Computed values

The (10$\bar{1}$0) face of YNi$_{2}$CuGa$_{4}$ [R$\bar{3}$m] (3.5 Å film) was studied in HSE06 (remark: doubtful: the cells may differ in a second way, such as a distortion that only some of them made, so their differences needn't come from the stated change), where its workfunction equals 4.1 eV.
Within HSE06, the (10-10) surface of ZrCu2Ga [P63/mmc] (3.6 Å film) is found to have a workfunction of 3.6 eV.
A (0001) slab of Co$_{2}$AlGe$_{2}$ (about 9 Å thick (on the ordered crystal's own axes), with Ga for the outermost Ge) was studied in PBEsol, where its workfunction equals 4.8 eV.
A (001) slab of AuCuIn (about 14 Å thick (on the ordered crystal's own axes)) was studied in PBEsol, where its workfunction equals 4.3 eV.